{"formula": "PbSO3", "sg": "P21/m", "xc": "HSE06@PBE", "calculated band gap Eg [eV]": 4.4}
{"formula": "Au5GaSn4", "sg": "P1", "case": "As_Sn (site 2 of 4), 1 of 12 replaced", "xc": "optB88-vdW", "D(E) averaged from about 0.4 eV below to about 0.4 eV above EF [states/eV per atom]": 0.403}
{"formula": "Rb5AgAs2", "sg": "R-3m", "xc": "HSE06", "heat of formation [eV atom⁻¹]": -0.3}
{"formula": "(10-10)-oriented Ga6P5As surface", "sg": "P31m", "case": "11.6 Å slab", "xc": "PET-MAD-S 1.6+D3(BJ) (machine-learned potential)", "γ_surf [J/m^2]": 0.9}
{"formula": "ScInN2", "sg": "Pmc2_1", "xc": "r2SCAN", "heat of formation [eV atom⁻¹]": -1.0}
{"formula": "CoAg2Al2", "sg": "R3m", "case": "(11-20) surface, 8.4 Å film", "xc": "HSE06", "magnetic moment [μB/atom]": 0.4}
{"formula": "Ca2Pt2Ga", "sg": "P-1", "case": "Al_Ga, 1 of 6 replaced", "xc": "BEEF-vdW", "D(E) averaged from about 0.4 eV below to about 0.4 eV above EF [states/eV per atom]": 0.363}
{"formula": "TaSn2Pt2Se10", "sg": "P-3m1", "case": "neutral Sn_Pt, 45-site supercell", "xc": "r2SCAN+D3(BJ)-ATM", "D(E) averaged from about 0.4 eV below to about 0.4 eV above EF [states/eV per atom]": 0.180}
{"formula": "(110)-oriented ZrRh5In4 surface", "sg": "P4/mmm", "case": "4.6 Å slab", "xc": "PBEsol", "work function [eV]": 4.5}
{"formula": "Au4CuInSn6", "sg": "P1", "case": "neutral Sn vacancy (next to 4 Au and 2 Cu), 24-atom cell, from the pure elements", "xc": "HSE06", "remark": "doubtful: it includes the strain energy of another functional's geometry", "defect formation enthalpy ΔHf [eV]": 1.2}
{"formula": "Cd2ZnSSe2", "sg": "Pm", "case": "neutral V_Cd (site 1 of 4), 48-site supercell", "xc": "r2SCAN+D3(BJ)-ATM", "remark": "doubtful: the moment doesn't fit the electron count, so bands are partly filled on this k-mesh", "total spin moment per cell [Bohr magnetons]": 1.455, "largest single-site spin moment (m_max) [Bohr magnetons]": 0.221}
{"formula": "Pt6Ni2Al", "case": "film, in (001) orientation,, roughly 8 angstroms thick, using the ordered phase's crystallographic axes, outermost platinum atoms replaced by palladium", "xc": "PBEsol", "work function [eV]": 4.8}
{"formula": "Nb2SnReSe8", "sg": "Cm", "xc": "rev-vdW-DF2", "D(E) averaged from about 0.4 eV below to about 0.4 eV above EF [states/eV per atom]": 0.421}
{"formula": "Nb2V2C3", "sg": "R3m", "xc": "mBEEF", "D(E) averaged from about 0.4 eV below to about 0.4 eV above EF [states/eV per atom]": 0.561}
{"formula": "Pt3Au2", "sg": "P-3m1", "case": "Cd_Au, 1 of 14 replaced", "xc": "r2SCAN", "substitution energy [eV]": -1.1}
{"formula": "WS3", "sg": "P6/mmm", "xc": "r2SCAN", "V/N [Å^3/atom]": 28}
{"formula": "CdHg2S2Se", "sg": "Cmc21", "case": "As substituting for Se, 1 in 6", "xc": "r2SCAN+D3(BJ)", "substitution energy [eV]": 1.9}
{"formula": "Sr3Au2SnPb3", "sg": "Cm", "xc": "PBEsol", "isotropic aggregate VP [km s⁻¹]": 2.760, "speed of sound (shear waves, polycrystal) [km s⁻¹]": 1.454, "ΘD (elastic) [K]": 157.1}
{"formula": "Sc2S3", "sg": "Fddd", "case": "Au substituting for Sc (site 1 of 2), 1 in 16", "xc": "PET-OMat-S (machine-learned potential)", "substitution energy [eV]": 6.0}
{"formula": "Rb2KVOF5", "sg": "I4mm", "xc": "PBEsol", "largest single-site spin moment (m_max) [Bohr magnetons]": 0.990}
{"formula": "CsKTl2Se4", "sg": "I422", "xc": "TASK", "harmonic mean of the directional hole effective masses [m_e]": 0.884}
{"formula": "Hf3TiAl8", "sg": "R3m", "case": "Sc_Ti, 1 of 4 replaced", "xc": "r2SCAN", "substitution energy [eV]": -0.4}
{"formula": "AgGa2AsSeS", "sg": "C222_1", "xc": "r2SCAN", "heat of formation [eV atom⁻¹]": -0.5}
{"formula": "Rb2CaCdF6", "sg": "Fm-3m", "case": "In_Cd, 1 of 4 replaced", "xc": "rMS-RPBEl", "remark": "doubtful: it includes the strain energy of another functional's geometry", "substitution energy [eV]": 0.8}